1. Rb2PbO2 (space group P-1): HSE06 hybrid DFT calculated band gap 2.7 eV
2. VMnO₄ (space group Imma, no. 74): Meep, on r2SCAN with the gap of HSE06 wire-grid extinction ratio at 248 nm 26.3 dB, wire-grid transmittance at 248 nm 46 %